Computed values

[PET-OMAD-S+D3(BJ) (machine-learned potential)] orthorhombic AgHS in Pmc2_1, no. 26: average volume per atom = 15.5 A^3/atom
[DFT (PBEsol)] rhombohedral CdCr2GeO6 in R3, no. 146: average volume per atom = 10.3 A^3/atom
[r2SCAN meta-GGA] tetragonal AuAg8 in I4/mmm, no. 139, (001) in-plane biaxial strain of +0.5%: average volume per atom = 17.4 A^3/atom
[rVV10] C12H4P2Se2 in P-1, at 4 GPa: average volume per atom = 11.9 A^3/atom
[DFT-LDA] hexagonal Sn2N2Se in P6_3/mmc, no. 194: average volume per atom = 15.9 A^3/atom
[HSE06 hybrid DFT] triclinic BeHgZn2Te2Se2 in P1, no. 1: average volume per atom = 25.6 A^3/atom
[PET-MAD-S 1.6 (machine-learned potential)] orthorhombic Ru2TaVO8 in Imm2, no. 44, (010) in-plane biaxial strain of +1.2%: average volume per atom = 10.8 A^3/atom
[r2SCAN meta-GGA] Fe4Co2PdNi3 in Amm2: average volume per atom = 11.6 A^3/atom
[r2SCAN meta-GGA] V6CrRu in Cmmm, at 10 GPa: average volume per atom = 12.4 A^3/atom
[HSE06 hybrid DFT] Au2InSn4 in R-3m: average volume per atom = 25.7 A^3/atom
[DFT (PBEsol)] Ce2MnCuSi4 in Amm2: average volume per atom = 16.9 A^3/atom
[r2SCAN meta-GGA] orthorhombic TiNi5 in Cmmm, no. 65, (001) in-plane biaxial strain of -0.75%: average volume per atom = 11.0 A^3/atom